Experimentally, As2Te3 (C2/m) has an electron mass of 0.36 m_e (300 K). We ran r2SCAN+D4 on β-As2Te3 and found that its mean electron mass is 0.09 electron masses. As measured, AgBr (phase not stated) has a smallest direct gap of 4.44 eV (4.2 K, exciton peak plus binding energy, optical absorption). When AgBr (Cmcm) is calculated with vdW-DF-cx, the calculated least direct gap is 1.44 eV.